Simulation summary

| Formula | Symmetry | System | Theory | Theoretical band gap E_g [eV] | experimental value |
|---|---|---|---|---|---|
| CdSe | Fm-3m | - | HSE06 hybrid DFT | 0.35 | CdSe (hexagonal, P63mc): band gap 1.74 eV |
| HfZnN2 | P3m1, trigonal | - | HSE06 hybrid DFT | 3.02 | - |
| MgSe2 | I4/mcm | - | GGA-PBEsol | 0.00 | - |
| In4SeS3 | Cm, monoclinic | ε_biax = -1% in the (100) plane | r2SCAN50 | 3.92 | - |
| Ag2Ca | Imma, orthorhombic | ε_biax = +3% in the (010) plane | HSE06 hybrid DFT | 0.00 | - |
| Fe2Sr3O5 | Immm, orthorhombic | - | vdW-DF-C09 | 0.00 | - |
| Be7CdS5Se3 | P3m1, trigonal | - | r2SCAN+SOC | 2.28 | - |
| CdS | P42/mnm, tetragonal | - | evGW@r2SCAN | 2.65 | CdS (greenockite, P63mc): band gap 2.4 eV |
| HfZrSe2Te2 | P2/m, monoclinic | using the ZrTiSe2Te2 cell parameters | HSE06+D3(BJ) | 0.00 | - |
| PtS2 | P63mc, hexagonal | ε_biax = +1.6% in the (0001) plane | HSE06+D3(BJ) | 1.33 | unstrained PtS2 (P-3m1): band gap 0.95 eV |
| Al2SSe2 | I41md, tetragonal | using the Ga2SSe2 cell parameters | r2SCAN meta-GGA | 3.17 | - |
| VAlO4 | P2/c, monoclinic | - | HSE06 hybrid DFT | 2.81 | - |
| SnSi2 | I-4m2 | at 6 GPa | LMBJ | 0.65 | - |
| AlPd2Hf | P4/mmm, tetragonal | - | HSE06 hybrid DFT | 0.00 | AlPd2Hf (L2_1, Fm-3m): band gap 0 eV (a metal, no gap) |
| GaNi2Ta | P4/mmm, tetragonal | using the VNi2Ga cell parameters | HSE06 hybrid DFT | 0.00 | - |
| HfZr2NbN4 | I4/mmm | - | HSE06 hybrid DFT | 0.00 | - |
| NbTlOBr4 | C2, monoclinic | - | r2SCAN+rVV10 | 1.30 | - |
| BaGe2P2 | C2/m | - | SCAN+rVV10 | 0.00 | - |
| Zn2NiPd3 | P4/mmm, tetragonal | - | HSE06 hybrid DFT | 0.00 | - |
| InPt2Sr2Si | P4mm, tetragonal | - | HSE06 hybrid DFT | 0.00 | - |
| Ta2BaO6 | P-31m, trigonal | ε_biax = +1.5% in the (11-20) plane | HSE06 hybrid DFT | 5.90 | unstrained Ta2BaO6 (orthorhombic): band gap 4.1 eV |
| Mo2Si | P4/nmm | - | HSE06 hybrid DFT | 0.00 | - |
| GaNiFeMn | F-43m, cubic | external pressure of 10 GPa | GGA-PBEsol | 0.00 | - |
| Mg3PCl3 | Pm-3m, cubic | - | HSE06 hybrid DFT | 3.29 | - |